Relaxed structures from a DFT study of an ordered monolayer of the amine C8H19N (R-NH2 → RNH2*, R = octyl) on bare AlN(10-10)

They can include metastable forms, forms that only their symmetry keeps from distorting, and reference structures, such as a clean host or a free molecule. Many lattices were held, and may come from another functional. Learned potentials proposed many of the starting structures, and made any amorphous part.

A slab (24 Al, 16 C, 38 H and 26 N atoms), relaxed in rev-vdW-DF2 with the first 24 atoms held:
104
Lattice="8.2133 4.3864 0 -2.3426 4.3864 0 0 0 42" pbc="T T F"
N 0.482 2.393 1
N 3.22 3.856 1
N 5.958 5.318 1
Al 1.306 0.851 1.201
Al 4.044 2.313 1.201
Al 6.782 3.775 1.201
Al -1.162 2.178 1.763
Al 1.576 3.64 1.763
N -2.057 3.853 1.84
Al 4.313 5.102 1.763
N 0.681 5.315 1.84
N 3.419 6.777 1.84
N -0.898 1.683 3.64
N 1.839 3.146 3.64
N 4.577 4.608 3.64
Al -0.01 0.019 3.68
Al 2.728 1.481 3.68
Al 5.466 2.944 3.68
Al 0.197 2.927 4.512
Al 2.935 4.389 4.512
N -0.699 4.605 4.535
Al 5.672 5.851 4.512
N 2.039 6.067 4.535
N 4.776 7.529 4.535
Al 1.362 0.742 6.342
N 0.459 2.412 6.331
Al 6.842 3.666 6.344
N 3.207 3.881 6.337
N 5.953 5.344 6.331
Al 4.105 2.2 6.351
Al 1.547 3.66 7.22
N -2.068 3.878 7.244
Al 4.315 5.132 7.226
N 0.657 5.34 7.24
N 3.415 6.806 7.242
Al 7.037 6.585 7.258
N 1.823 3.131 9.039
Al 8.196 4.411 9.028
N 4.595 4.599 9.046
Al 2.772 1.494 9.067
N 7.305 6.069 9.071
Al 3.102 7.291 9.072
Al 2.878 4.485 9.707
N -0.692 4.597 9.884
N 2.046 6.049 9.914
N 4.794 7.512 9.891
Al 0.188 2.914 10.001
Al 5.669 5.832 10.024
H -0.834 4.942 10.847
H 4.595 7.902 10.834
N 5.836 5.225 11.749
N 0.398 2.526 11.77
H 4.524 3.576 11.793
H 0.259 1.586 12.143
H 6.324 5.858 12.39
C 4.938 4.341 12.488
H 0.562 4.504 12.459
C 0.721 3.473 12.834
H 4.06 4.874 12.924
H 1.798 3.429 13.127
H 4.199 7.465 13.185
C 5.661 3.596 13.616
H 2.1 6.197 13.664
H -1.189 3.263 13.83
C -0.114 3.257 14.1
H 0.071 1.087 14.16
H 6.061 4.346 14.329
C 4.793 2.59 14.369
H 3.88 3.092 14.749
C 0.244 1.958 14.821
H 0.039 4.106 14.791
H 1.333 1.961 15.033
H 4.134 5.875 15.17
H 2.101 4.459 15.516
C 3.188 6.321 15.539
H 6.607 6.077 15.918
C -0.519 1.74 16.127
C 2.369 5.244 16.247
H 5.625 8.37 16.206
H 3.485 7.101 16.267
H 1.409 5.679 16.591
H -0.379 2.617 16.784
C -0.084 0.474 16.862
H -1.333 4.902 17.038
H 4.037 4.15 17.086
H 1.965 2.749 17.369
C 3.082 4.595 17.432
H 6.322 4.606 18.029
C 2.241 3.516 18.117
C 7.417 4.636 18.195
H 3.36 5.37 18.173
H 5.344 6.882 18.222
H 1.288 3.963 18.461
H 7.598 5.502 18.861
C 5.513 7.74 18.899
H 3.894 2.378 18.967
H -1.608 3.39 19.071
C 2.954 2.852 19.293
H 2.331 2.073 19.761
H 3.207 3.592 20.071
H 3.7 7.44 20.075
C 4.791 7.499 20.224
H 5.116 6.558 20.697
H 7.326 3.932 20.936

A slab (24 Al, 16 C, 38 H and 26 N atoms), relaxed in rev-vdW-DF2 with the first 24 atoms held:
104
Lattice="8.2133 4.3864 0 -2.3426 4.3864 0 0 0 42" pbc="T T F"
N 0.482 2.393 1
N 3.22 3.856 1
N 5.958 5.318 1
Al 1.306 0.851 1.201
Al 4.044 2.313 1.201
Al 6.782 3.775 1.201
Al -1.162 2.178 1.763
Al 1.576 3.64 1.763
N -2.057 3.853 1.84
Al 4.313 5.102 1.763
N 0.681 5.315 1.84
N 3.419 6.777 1.84
N -0.898 1.683 3.64
N 1.839 3.146 3.64
N 4.577 4.608 3.64
Al -0.01 0.019 3.68
Al 2.728 1.481 3.68
Al 5.466 2.944 3.68
Al 0.197 2.927 4.512
Al 2.935 4.389 4.512
N -0.699 4.605 4.535
Al 5.672 5.851 4.512
N 2.039 6.067 4.535
N 4.776 7.529 4.535
Al 1.367 0.744 6.344
N 0.473 2.417 6.324
N 3.201 3.873 6.332
N 5.945 5.342 6.339
Al 4.106 2.2 6.352
Al 6.839 3.659 6.354
Al -1.161 2.211 7.213
Al 1.555 3.664 7.24
N -2.061 3.882 7.244
Al 4.285 5.121 7.222
N 0.661 5.339 7.236
N 3.404 6.803 7.248
Al 2.784 1.503 9.049
N -0.88 1.679 9.045
N 1.818 3.137 9.045
Al 8.174 4.371 9.063
N 4.571 4.586 9.054
Al 3.132 7.292 9.12
Al 5.61 5.963 9.676
Al 2.873 4.449 9.885
N -0.688 4.607 9.88
N 2.036 6.058 9.939
N 4.785 7.525 9.933
Al 0.192 2.922 9.976
H -0.832 4.929 10.848
H 3.901 2.861 11.34
N 3.267 3.658 11.649
N 0.388 2.555 11.798
H 7.851 4.963 11.89
H 2.404 3.189 11.997
H 4.405 5.383 12.108
H 0.288 3.404 12.365
C -0.148 1.428 12.567
C 3.866 4.576 12.645
H 7.088 6.065 13.039
H 5.629 3.413 13.055
H -0.589 5.007 13.197
H 3.04 5.079 13.178
C 4.811 3.895 13.626
C 0.802 0.942 13.668
H 5.781 7.753 13.863
H 3.736 2.035 13.95
H 5.287 4.681 14.241
H 1.073 1.798 14.317
C 4.136 2.879 14.545
C -2.115 4.199 14.521
H 3.258 3.348 15.033
H 7.522 4.556 15.024
H -0.24 3.271 15.077
H 3.634 6.287 15.133
C -1.14 3.679 15.576
C 2.742 6.728 15.617
H 1.729 4.845 15.94
H 6.099 6.156 15.882
H 5.466 3.189 16.221
H -0.781 4.526 16.192
C 2.102 5.696 16.542
C 6.473 7.001 16.493
H 0.117 1.643 17.034
H 1.208 6.138 17.024
H 5.583 7.419 17.001
H 3.944 4.727 17.134
C -0.76 2.091 17.541
C 3.055 5.177 17.618
H 2.039 3.303 17.949
H 6.435 4.607 17.914
H -0.364 2.942 18.127
H 3.44 6.028 18.213
C 6.841 5.455 18.498
C 2.415 4.15 18.551
H -1.85 4.465 19.048
H 1.524 4.601 19.03
H 5.973 5.911 19.009
H 4.261 3.166 19.17
C 7.838 4.94 19.535
C 3.372 3.634 19.625
H 0.005 1.378 20.16
H 7.38 4.195 20.206
H 2.891 2.883 20.271
H 3.726 4.456 20.269

A slab (16 Al, 8 C, 19 H and 17 N atoms), relaxed in rev-vdW-DF2 with the first 16 atoms held:
60
Lattice="5.4756 2.9243 0 -2.3426 4.3864 0 0 0 42" pbc="T T F"
N 0.482 2.393 1
N 3.22 3.856 1
Al 1.306 0.851 1.201
Al 4.044 2.313 1.201
Al -1.162 2.178 1.763
Al 1.576 3.64 1.763
N -2.057 3.853 1.84
N 0.681 5.315 1.84
N -0.898 1.683 3.64
N 1.839 3.146 3.64
Al -0.01 0.019 3.68
Al 2.728 1.481 3.68
Al 0.197 2.927 4.512
Al 2.935 4.389 4.512
N -0.699 4.605 4.535
N 2.039 6.067 4.535
Al 1.366 0.74 6.346
N 0.47 2.414 6.326
N 3.206 3.879 6.34
Al 4.105 2.199 6.351
Al -1.166 2.208 7.226
Al 1.548 3.661 7.227
N -2.063 3.881 7.241
N 0.661 5.339 7.241
Al 2.766 1.485 9.072
N -0.883 1.672 9.051
N 1.822 3.128 9.05
Al 3.106 7.293 9.072
Al 2.873 4.492 9.703
N -0.681 4.58 9.884
N 2.045 6.058 9.911
Al 0.188 2.905 10.011
H -0.862 4.954 10.835
N 0.494 2.391 11.735
H 1.606 4.138 12.093
H -0.026 1.674 12.242
H 3.201 2.199 12.254
C 1.316 3.202 12.628
C 2.594 2.518 13.125
H 0.739 3.568 13.505
H 3.65 4.373 13.503
H 2.317 1.592 13.666
H 3.027 6.935 13.676
C 3.418 3.426 14.036
C 4.715 2.793 14.539
H 2.803 3.728 14.906
H 0.247 1.72 15.03
H 2.142 6.211 15.023
H -0.42 4.206 15.254
C -0.007 0.762 15.524
C -1.077 4.52 16.089
H 4.791 3.952 16.36
H 2.291 1.997 16.461
H -1.334 3.591 16.635
H 1.661 4.533 16.747
C -0.297 5.457 17.013
C 0.983 4.832 17.564
H 1.392 1.38 17.849
H 0.762 3.926 18.152
H 1.532 5.532 18.214

A slab (16 Al, 8 C, 19 H and 17 N atoms), relaxed in rev-vdW-DF2 with the first 16 atoms held:
60
Lattice="5.4756 2.9243 0 -2.3426 4.3864 0 0 0 42" pbc="T T F"
N 0.482 2.393 1
N 3.22 3.856 1
Al 1.306 0.851 1.201
Al 4.044 2.313 1.201
Al -1.162 2.178 1.763
Al 1.576 3.64 1.763
N -2.057 3.853 1.84
N 0.681 5.315 1.84
N -0.898 1.683 3.64
N 1.839 3.146 3.64
Al -0.01 0.019 3.68
Al 2.728 1.481 3.68
Al 0.197 2.927 4.512
Al 2.935 4.389 4.512
N -0.699 4.605 4.535
N 2.039 6.067 4.535
Al 1.364 0.739 6.346
N 0.47 2.414 6.326
N 3.207 3.881 6.341
Al 4.105 2.199 6.351
Al -1.165 2.212 7.228
Al 1.549 3.661 7.223
N -2.065 3.883 7.242
N 0.661 5.337 7.239
N 1.829 3.127 9.046
Al 2.767 1.48 9.07
N -0.877 1.684 9.058
Al 5.445 2.912 9.075
Al 2.877 4.491 9.696
N -0.687 4.583 9.884
N 2.045 6.054 9.909
Al 0.206 2.925 10.012
H -0.906 4.961 10.829
N 0.569 2.383 11.729
H 2.627 2.794 11.867
H -0.21 2.15 12.349
H 1.536 4.998 12.316
C 1.716 2.837 12.511
C 1.615 4.242 13.121
H 1.935 2.116 13.326
H 3.75 4.285 13.461
H 3.072 6.66 13.647
H 0.681 4.313 13.709
C 2.821 4.542 14.011
C 2.919 5.982 14.511
H 2.81 3.853 14.878
H 1.959 6.28 14.972
H 1.269 0.952 15.141
H -0.478 2.87 15.072
C -1.423 3.235 15.521
C -1.217 4.668 16.011
H 0.888 4.449 16.423
H 3.865 5.503 16.394
H 0.209 0.638 16.521
H 2.654 2.55 16.639
C -0.018 4.8 16.952
C 2.554 1.833 17.47
H -0.155 4.112 17.807
H 3.47 1.898 18.078
H 1.71 2.172 18.091

A slab (16 Al, 8 C, 19 H and 17 N atoms), relaxed in rev-vdW-DF2 with the first 16 atoms held:
60
Lattice="5.4756 2.9243 0 -2.3426 4.3864 0 0 0 42" pbc="T T F"
N 0.482 2.393 1
N 3.22 3.856 1
Al 1.306 0.851 1.201
Al 4.044 2.313 1.201
Al -1.162 2.178 1.763
Al 1.576 3.64 1.763
N -2.057 3.853 1.84
N 0.681 5.315 1.84
N -0.898 1.683 3.64
N 1.839 3.146 3.64
Al -0.01 0.019 3.68
Al 2.728 1.481 3.68
Al 0.197 2.927 4.512
Al 2.935 4.389 4.512
N -0.699 4.605 4.535
N 2.039 6.067 4.535
Al 1.366 0.741 6.346
N 0.474 2.416 6.327
N 3.201 3.877 6.341
Al 4.103 2.198 6.351
Al -1.167 2.21 7.217
Al 1.549 3.659 7.237
N -2.064 3.881 7.234
N 0.66 5.338 7.247
N -0.879 1.681 9.026
Al 2.773 1.481 9.08
Al 5.445 2.911 9.061
N 1.827 3.126 9.079
Al 2.892 4.494 9.715
N -0.687 4.582 9.882
N 2.051 6.058 9.912
Al 0.182 2.91 10.004
H -0.91 4.956 10.827
N 0.291 2.244 11.723
H 3.982 4.049 11.657
C -0.877 1.701 12.405
H 0.943 2.644 12.402
H 3.514 6.488 12.462
H 1.665 5.035 12.704
H 4.886 3.831 13.123
C 3.697 5.627 13.127
C 2.357 5.027 13.57
H 2.495 3.964 13.857
H -1.228 3.088 14.005
H 2.014 1.202 14.088
H 4.119 2.48 14.55
C 1.721 5.779 14.742
C 0.266 5.401 15.005
H 0.194 4.312 15.19
H -0.053 1.675 15.472
H 2.324 5.606 15.655
H 2.099 2.859 16.021
C 1.986 1.768 16.182
C 0.507 1.44 16.397
H 0.395 0.35 16.546
H 2.552 1.54 17.106
H -0.036 3.276 17.445
C -0.113 2.184 17.578
H 4.296 4.858 17.7
H 0.4 1.929 18.52

A slab (40 Al, 16 C, 38 H and 42 N atoms), relaxed in rev-vdW-DF2 with the first 40 atoms held:
136
Lattice="-1.9475 10.235 0 -7.8182 1.4622 0 0 0 42" pbc="T T F"
N -2.256 0.931 1
N -7.336 3.856 1
N -4.598 5.318 1
N -1.861 6.78 1
N -6.941 9.704 1
Al -6.512 2.313 1.201
Al -3.774 3.775 1.201
Al -1.037 5.237 1.201
Al -6.117 8.161 1.201
Al -3.379 9.623 1.201
Al -1.162 2.178 1.763
N -4.794 2.39 1.84
N -2.057 3.852 1.84
Al -6.243 5.102 1.763
Al -3.505 6.564 1.763
N -7.137 6.777 1.84
N -4.399 8.239 1.84
Al -8.585 9.489 1.763
Al -5.847 10.951 1.763
N -9.48 11.163 1.84
N -0.898 1.683 3.64
N -5.979 4.608 3.64
N -3.241 6.07 3.64
N -8.321 8.994 3.64
N -5.583 10.456 3.64
Al -0.01 0.019 3.68
Al -5.09 2.944 3.68
Al -2.352 4.406 3.68
Al -7.433 7.33 3.68
Al -4.695 8.792 3.68
Al -2.541 1.465 4.512
N -6.175 1.681 4.535
N -3.437 3.143 4.535
Al -7.621 4.389 4.512
Al -4.884 5.851 4.512
N -8.517 6.067 4.535
Al -2.146 7.314 4.512
N -5.78 7.529 4.535
N -3.042 8.991 4.535
Al -7.226 10.238 4.512
N -2.277 0.95 6.326
N -7.356 3.87 6.329
Al -0.976 5.127 6.344
N -4.601 5.349 6.342
N -1.868 6.801 6.324
Al -3.327 9.513 6.346
N -6.949 9.73 6.346
Al -6.45 2.192 6.353
Al -3.714 3.659 6.355
Al -6.053 8.052 6.355
Al -1.198 2.198 7.214
N -4.813 2.42 7.239
N -2.06 3.887 7.234
Al -6.258 5.119 7.195
Al -3.498 6.608 7.231
N -7.153 6.793 7.246
Al -8.606 9.508 7.223
N -9.505 11.177 7.232
Al -3.905 0.756 7.252
N -4.41 8.273 7.257
N -0.929 1.66 9.013
N -5.976 4.584 9.04
N -8.32 8.972 9.042
Al -7.809 1.477 9.051
Al -5.053 2.902 9.119
Al -2.394 4.355 9.062
N -3.191 6.077 9.057
Al -7.376 7.334 9.074
Al -4.717 8.766 9.099
N -5.568 10.46 9.1
Al -7.653 4.377 9.737
Al -4.907 5.935 9.7
Al -7.3 10.357 9.72
N -6.199 1.685 9.898
N -3.444 3.163 9.907
N -8.49 6.016 9.898
N -5.756 7.488 9.921
N -3.026 8.962 9.899
Al -2.572 1.56 10.022
Al -2.119 7.317 10.014
H -8.726 6.396 10.837
H -3.216 9.386 10.832
H -8.083 3.745 11.56
N -1.967 1.002 11.71
N -1.654 6.774 11.72
H -7.656 9.316 11.696
H -7.329 1.479 12.28
C -0.857 1.689 12.34
H -7.12 6.954 12.277
H -2.713 0.889 12.405
H -2.389 6.539 12.392
C -8.303 8.752 12.423
H -5.924 3.512 12.484
H -5.58 8.834 12.794
C -7.612 2.272 12.995
H -1.172 2.497 13.034
C -7.388 7.696 13.051
H -8.566 9.514 13.184
H -5.002 1.387 13.382
C -6.366 3.059 13.396
H -4.896 6.513 13.458
H -3.574 3.419 13.602
C -6.105 8.303 13.615
H -7.951 7.16 13.84
H -0.247 0.318 13.877
H -3.33 8.413 13.915
C -5.299 2.2 14.074
H -6.644 3.898 14.066
C -5.145 7.279 14.222
H -6.353 9.066 14.379
C -4.062 2.991 14.501
H -2.675 1.327 14.665
H -2.579 6.163 14.746
C -3.861 7.919 14.753
H -5.739 1.705 14.962
H -1.37 3.486 14.984
H -5.654 6.734 15.042
H -4.38 3.853 15.12
C -3.052 2.158 15.294
H -8.953 9.626 15.294
C -2.916 6.944 15.457
H -4.132 8.729 15.459
C -1.871 2.972 15.826
H -0.434 1.333 15.954
H -3.569 1.675 16.146
H -8.203 7.345 16.13
C -1.697 7.629 16.082
H -3.473 6.405 16.249
H -2.256 3.776 16.48
C -0.852 2.128 16.592
C -8.582 8.124 16.812
H -2.046 8.408 16.785
H -7.831 4.201 16.96
H -7.713 8.648 17.24
H -1.319 1.64 17.464
H -1.288 6.152 17.636

A slab (40 Al, 16 C, 38 H and 42 N atoms), relaxed in rev-vdW-DF2 with the first 40 atoms held:
136
Lattice="-1.9475 10.235 0 -7.8182 1.4622 0 0 0 42" pbc="T T F"
N -2.256 0.931 1
N -7.336 3.856 1
N -4.598 5.318 1
N -1.861 6.78 1
N -6.941 9.704 1
Al -6.512 2.313 1.201
Al -3.774 3.775 1.201
Al -1.037 5.237 1.201
Al -6.117 8.161 1.201
Al -3.379 9.623 1.201
Al -1.162 2.178 1.763
N -4.794 2.39 1.84
N -2.057 3.852 1.84
Al -6.243 5.102 1.763
Al -3.505 6.564 1.763
N -7.137 6.777 1.84
N -4.399 8.239 1.84
Al -8.585 9.489 1.763
Al -5.847 10.951 1.763
N -9.48 11.163 1.84
N -0.898 1.683 3.64
N -5.979 4.608 3.64
N -3.241 6.07 3.64
N -8.321 8.994 3.64
N -5.583 10.456 3.64
Al -0.01 0.019 3.68
Al -5.09 2.944 3.68
Al -2.352 4.406 3.68
Al -7.433 7.33 3.68
Al -4.695 8.792 3.68
Al -2.541 1.465 4.512
N -6.175 1.681 4.535
N -3.437 3.143 4.535
Al -7.621 4.389 4.512
Al -4.884 5.851 4.512
N -8.517 6.067 4.535
Al -2.146 7.314 4.512
N -5.78 7.529 4.535
N -3.042 8.991 4.535
Al -7.226 10.238 4.512
N -2.271 0.949 6.325
N -7.36 3.868 6.331
Al -0.974 5.12 6.35
N -4.608 5.344 6.335
N -1.867 6.799 6.324
Al -3.322 9.514 6.348
N -6.945 9.734 6.346
Al -6.451 2.192 6.357
Al -3.717 3.657 6.357
Al -6.05 8.052 6.354
Al -3.897 0.762 7.243
Al -1.201 2.201 7.224
N -4.815 2.418 7.247
N -2.07 3.883 7.228
Al -6.265 5.121 7.193
Al -3.505 6.596 7.212
N -7.145 6.801 7.236
Al -8.602 9.506 7.213
N -9.503 11.176 7.248
N -4.403 8.27 7.258
N -0.926 1.664 9.035
N -5.991 4.58 9.038
N -3.211 6.069 9.037
N -8.312 8.968 9.045
Al -7.8 1.493 9.071
Al -5.06 2.912 9.131
Al -2.356 4.351 9.085
Al -7.396 7.291 9.094
Al -4.715 8.76 9.097
N -5.547 10.457 9.087
Al -7.704 4.477 9.708
Al -4.926 5.93 9.685
Al -7.281 10.361 9.671
N -6.184 1.668 9.915
N -3.449 3.172 9.918
N -8.517 6.062 9.91
Al -2.138 7.314 9.907
N -5.757 7.493 9.931
N -3.015 8.951 9.932
Al -2.577 1.567 10.032
H -3.236 9.404 10.847
H -1.286 5.582 11.203
H -8.171 3.72 11.626
N -2.008 0.935 11.712
N -1.677 6.5 11.652
H -7.813 9.235 11.809
H -7.366 1.441 12.293
H -2.469 6.236 12.25
H -7.16 6.856 12.306
H -2.752 0.753 12.393
C -0.915 1.633 12.379
H -5.985 3.463 12.543
C -8.416 8.581 12.472
H -5.728 8.789 12.89
C -7.667 2.209 13.027
H -1.265 2.398 13.103
C -7.476 7.558 13.098
H -8.869 9.252 13.22
H -5.057 1.331 13.427
C -6.428 2.998 13.447
H -4.963 6.483 13.51
H -3.642 3.364 13.65
C -6.237 8.22 13.695
H -0.295 0.228 13.898
H -8.019 6.97 13.864
H -3.486 8.452 14.015
C -5.359 2.139 14.123
H -6.715 3.827 14.126
C -5.243 7.222 14.289
H -6.528 8.955 14.471
C -4.124 2.933 14.551
H -2.722 1.284 14.699
H -2.638 6.198 14.762
C -3.987 7.902 14.836
H -5.797 1.639 15.011
H -1.44 3.452 15.022
H -5.732 6.642 15.095
H -4.446 3.791 15.174
C -3.105 2.105 15.336
H -9.082 9.705 15.351
C -2.994 6.946 15.5
H -4.288 8.674 15.572
C -1.929 2.929 15.866
H -0.475 1.303 15.967
H -8.245 7.417 16.108
C -1.793 7.659 16.127
H -3.613 1.613 16.188
H -3.517 6.361 16.281
H -2.317 3.723 16.53
C -0.895 2.089 16.616
C -8.632 8.169 16.814
H -2.162 8.403 16.858
H -7.876 4.167 16.981
H -7.77 8.71 17.234
H -1.349 1.591 17.489
H -1.303 6.163 17.639

A slab (40 Al, 16 C, 38 H and 42 N atoms), relaxed in rev-vdW-DF2 with the first 40 atoms held:
136
Lattice="-1.9475 10.235 0 -7.8182 1.4622 0 0 0 42" pbc="T T F"
N -2.256 0.931 1
N -7.336 3.856 1
N -4.598 5.318 1
N -1.861 6.78 1
N -6.941 9.704 1
Al -6.512 2.313 1.201
Al -3.774 3.775 1.201
Al -1.037 5.237 1.201
Al -6.117 8.161 1.201
Al -3.379 9.623 1.201
Al -1.162 2.178 1.763
N -4.794 2.39 1.84
N -2.057 3.852 1.84
Al -6.243 5.102 1.763
Al -3.505 6.564 1.763
N -7.137 6.777 1.84
N -4.399 8.239 1.84
Al -8.585 9.489 1.763
Al -5.847 10.951 1.763
N -9.48 11.163 1.84
N -0.898 1.683 3.64
N -5.979 4.608 3.64
N -3.241 6.07 3.64
N -8.321 8.994 3.64
N -5.583 10.456 3.64
Al -0.01 0.019 3.68
Al -5.09 2.944 3.68
Al -2.352 4.406 3.68
Al -7.433 7.33 3.68
Al -4.695 8.792 3.68
Al -2.541 1.465 4.512
N -6.175 1.681 4.535
N -3.437 3.143 4.535
Al -7.621 4.389 4.512
Al -4.884 5.851 4.512
N -8.517 6.067 4.535
Al -2.146 7.314 4.512
N -5.78 7.529 4.535
N -3.042 8.991 4.535
Al -7.226 10.238 4.512
N -2.267 0.949 6.324
Al -3.72 3.667 6.343
N -4.623 5.337 6.312
N -1.862 6.797 6.307
Al -3.318 9.514 6.342
Al -6.445 2.193 6.362
N -7.328 3.881 6.353
Al -8.789 6.578 6.351
Al -6.07 8.052 6.359
N -6.967 9.736 6.363
Al -3.903 0.758 7.233
Al -1.17 2.183 7.213
N -2.067 3.843 7.214
Al -3.524 6.602 7.157
N -4.41 8.281 7.224
N -4.802 2.434 7.267
Al -6.237 5.153 7.259
N -7.163 6.813 7.265
Al -8.623 9.484 7.257
N -9.5 11.173 7.256
N -3.224 6.029 8.869
N -0.877 1.658 9.036
Al -2.311 4.402 9.007
Al -4.742 8.764 9.048
Al -7.776 1.46 9.085
Al -5.116 2.92 9.105
N -5.923 4.635 9.147
N -8.391 8.96 9.146
N -5.558 10.476 9.059
Al -7.416 7.304 9.16
Al -7.68 4.507 9.728
Al -7.279 10.32 9.73
N -6.164 1.66 9.935
N -3.417 3.128 9.903
Al -4.79 6.022 9.907
N -8.549 6.055 9.929
N -5.772 7.549 9.906
N -3.043 8.954 9.918
Al -2.494 1.467 9.993
Al -2.293 7.212 9.957
H -3.529 3.432 10.883
H -3.299 9.287 10.864
N -3.412 6.339 11.428
H -2.907 5.488 11.719
N -2.101 1.107 11.762
H -4.749 0.922 11.966
H -1.124 0.994 12.039
H -5.871 5.945 12.133
H -4.38 7.962 12.347
C -4.045 6.947 12.624
H -3.114 2.706 12.789
C -2.914 1.608 12.868
C -4.271 0.907 12.969
C -5.271 6.133 13.049
H -9.01 11.061 13.067
H -7.994 5.956 13.209
H -6.064 10.08 13.238
H -4.953 5.143 13.431
H -3.325 7.045 13.458
H -5.396 2.633 13.596
H -6.405 7.848 13.674
H -2.377 1.491 13.826
C -5.233 1.591 13.936
C -6.201 6.824 14.043
C -8.536 11.13 14.067
C -7.531 6.085 14.209
H -2.503 4.467 14.316
H -3.538 9.578 14.333
H -8.381 10.089 14.412
H -7.341 5.064 14.598
H -7.726 2.638 14.663
H -8.711 7.819 14.734
H -4.764 1.665 14.937
C -7.526 1.615 15.04
H -5.705 6.937 15.025
C -8.516 6.803 15.133
C -2.025 4.602 15.306
C -2.981 9.668 15.286
H -4.826 4.335 15.541
H -2.775 8.632 15.619
H -5.779 9.584 15.638
H -1.826 3.581 15.685
H -3.246 6.305 15.844
H -2.102 1.168 16.017
H -7.003 1.748 16.008
H -8.048 6.951 16.127
C -3.001 5.306 16.251
C -3.859 10.36 16.332
C -4.289 4.516 16.485
C -5.19 9.646 16.568
H -4.072 3.531 16.932
H -5.027 8.615 16.924
H -4.976 5.047 17.163
H -2.498 5.488 17.219
H -5.803 10.166 17.321
H -3.299 10.43 17.283
